First-principles data

With B3LYP-D4/C-PCM with no outer waters, we obtain for the [La(C₂H₇O₇P₂)(H₂O)₇]²⁺ complex in water (capped square antiprismatic, singlet, ligand bound by 2 phosphoryl O, protonated at alcohol O and phosphoryl O ×3; ligand, in any protonation state: 1-hydroxyethane-1,1-diphosphonate) a shortest interatomic distance from La to the ligand's phosphoryl O of 2.570 Å, a longest La–O_phosphoryl bond length of 2.582 Å, a shortest La–Ow bond distance of 2.657 Å and a longest La–O(aqua) distance of 2.698 Å.